Computed values

r²SCAN+rVV10 gives RbGaHfSe3 [P21/m] a nearest-neighbour bond length d(Hf–Se) of 2.60 Å, a nearest-neighbour bond length d(Ga–Se) of 2.64 Å and a nearest-neighbour bond length d(Rb–Se) of 3.42 Å.
DFT-r2SCAN gives CaMg$_5$Pd$_2$ [Immm, orthorhombic] a nearest-neighbour bond length d(Mg–Pd) of 2.61 Å and a nearest-neighbour bond length d(Ca–Pd) of 3.20 Å.
DFT-r2SCAN predicts that VRu3 [Pmm2] has a nearest-neighbour bond length d(V–Ru) of 2.60 Å and a shortest Ru–Ru distance of 2.62 Å.
DFT-r2SCAN gives CrB-type SrGe a shortest Ge–Ge distance of 2.64 Å and a nearest-neighbour bond length d(Sr–Ge) of 3.28 Å.
r²SCAN+U gives SrCu$_3$Hf$_4$O$_{12}$ [Im$\bar{3}$, cubic] a nearest-neighbour bond length d(Cu–O) of 1.99 Å, a nearest-neighbour bond length d(Hf–O) of 2.09 Å and a nearest-neighbour bond length d(Sr–O) of 2.74 Å.
r²SCAN+U gives rhombohedral Rb2NaPu3O12 [R-3m] a nearest-neighbour bond length d(Pu–O) of 1.80 Å, a nearest-neighbour bond length d(Na–O) of 2.36 Å and a nearest-neighbour bond length d(Rb–O) of 3.17 Å.
DFT-r2SCAN predicts that La$_2$CoRh [Amm2, orthorhombic] has a nearest-neighbour bond length d(Co–Rh) of 2.65 Å, a nearest-neighbour bond length d(La–Rh) of 2.94 Å and a nearest-neighbour bond length d(La–Co) of 2.98 Å.
DFT-r2SCAN predicts that ordered CaCuSb$_{0.5}$As$_{0.5}$ [P$\bar{6}$m2, hexagonal] has a nearest-neighbour bond length d(Cu–As) of 2.49 Å, a nearest-neighbour bond length d(Cu–Sb) of 2.49 Å and a nearest-neighbour bond length d(Ca–As) of 3.15 Å.
DFT-r2SCAN gives MgPd$_6$Au$_5$ [Immm, orthorhombic] a nearest-neighbour bond length d(Pd–Au) of 2.76 Å and a nearest-neighbour bond length d(Mg–Pd) of 2.78 Å.
r²SCAN+rVV10 predicts that LaSCl [P4/nmm, tetragonal] has a nearest-neighbour bond length d(La–S) of 2.85 Å and a nearest-neighbour bond length d(La–Cl) of 3.11 Å.
r²SCAN+U+rVV10 predicts that BiFe2Cl8 [C2/m] has a nearest-neighbour bond length d(Fe–Cl) of 2.17 Å and a nearest-neighbour bond length d(Bi–Cl) of 2.72 Å.
DFT-r2SCAN gives Ag$_2$BeSiO$_4$ [Pca2$_1$, orthorhombic] a nearest-neighbour bond length d(Be–O) of 1.62 Å, a nearest-neighbour bond length d(Si–O) of 1.63 Å and a nearest-neighbour bond length d(Ag–O) of 2.35 Å.
DFT-r2SCAN predicts that Ca$_2$LaIn$_9$ [P4/mmm, tetragonal] has a shortest In–In distance of 3.28 Å, a nearest-neighbour bond length d(Ca–In) of 3.30 Å and a nearest-neighbour bond length d(La–In) of 3.33 Å.
r²SCAN+rVV10 gives ZrS$_2$I$_2$ [P$\bar{1}$, triclinic] a shortest S–S distance of 2.06 Å, a nearest-neighbour bond length d(Zr–S) of 2.59 Å and a nearest-neighbour bond length d(Zr–I) of 2.94 Å.
r²SCAN+rVV10 gives BaAg3Se3 [P63/m] a nearest-neighbour bond length d(Ag–Se) of 2.57 Å and a nearest-neighbour bond length d(Ba–Se) of 3.35 Å.
DFT-r2SCAN predicts that Sr3Rh7Sn2 [R-3m] has a nearest-neighbour bond length d(Rh–Sn) of 2.64 Å, a shortest Rh–Rh distance of 2.66 Å, a nearest-neighbour bond length d(Sr–Rh) of 3.19 Å and a nearest-neighbour bond length d(Sr–Sn) of 3.29 Å.